When the HgP2 (100) surface (P4_32_12, #96) (t_film = 7.9 Å) is calculated with PBEsol, the mean distance to the closest neighbouring atom is 2.270 Å, the separation of the film's two opposite outermost atomic planes is 8.084 Å and the shortest interatomic distance is 2.141 Å. We ran LDA on a thin (001)-oriented layer of Ni2Al5 (about 10 Å thick, with gallium in place of the outermost aluminum) and found that its electronic density of states near the Fermi level (within about 0.2 eV) is 0.409 states/eV per atom.